Calculations on monoclinic (P21/c) Hf0.5Zr0.5O2 with Y on 6.25% of the cation sites and compensating vacancies on 1.56% of the O sites (clamped to the polar phase's (001) plane at -3% biaxial strain, in its own lowest orientation, one quasi-random Hf15Zr15Y2O63 cell) with DFT (r2SCAN) (remark: not checked against measurements) yield a relative energy with respect to the ferroelectric Pca2_1 film of -28.5 meV per formula unit.

With DFT (r2SCAN), we obtain for SiO2 (P3121, #152) (α-quartz type, equibiaxial tensile strain in the (10-10) plane, relaxed along the plane normal) an out-of-plane strain at 0.8% biaxial strain of -0.3 %, an out-of-plane strain at 2% biaxial strain of -0.4 %, an out-of-plane strain at 4% biaxial strain of -0.4 %, an out-of-plane strain at 4.5% biaxial strain of -0.2 %, an out-of-plane strain at 5% biaxial strain of -0.1 % and an out-of-plane strain at 6% biaxial strain of -0.5 %.

With harmonic transition-state theory on rev-vdW-DF2, we obtain for the reaction Ru(tmm)(CO)3* → Ru(CH2C(CH)CH2)(CO)3* + H* on Ru(0001) precovered with 5.0 O per nm² (1.59 nm² cell, tmm: trimethylenemethane) (remark: this method missed its lab check on clean surfaces' barriers; may be too fast, as any rise to the separated fragments isn't counted) a log10 of the forward rate constant in s⁻¹ at 200 °C of 10.8, a log10 of the forward rate constant in s⁻¹ at 300 °C of 11.2, a log10 of the forward rate constant in s⁻¹ at 400 °C of 11.5 and a log10 of the reactive uptake coefficient at 300 °C, excluding site blocking by the layer of 0.0.

Calculations on Al on the N site in AlN (charge +3, spin 1/2, about C1 symmetry, nucleus: Al with 3 N at 1.83 to 1.87 Å and 1 Al at 2.54 Å, 2.54 Å from the atom with the most spin) with DD-PBE0 on HSE06 geometries (remark: this charge is never the stable one; the isotropic part lacks core polarization) yield an isotropic hyperfine parameter a for ²⁷Al of 100 MHz and a ²⁷Al anisotropic hyperfine constant b (A∥ = a + 2b) of 12.0 MHz.